Simulation summary

According to DFT-r2SCAN, a neutral tin-on-selenium antisite (next to 2 Hf and 1 Sn) in a sheet of HfSn2S3Se3 (27-atom simulation cell) (remark: doubtful) has an E_vac − E_CBM of 5.35 eV.
According to DFT-HSE06, ScBi3O6 (P21/c) has a closest atom–atom distance of 2.136 angstrom.